Computed values

Zn5S3SeTe(100) slab in Imm2, film thickness 8.0 Å | PBE | surface energy 0.3 J/m2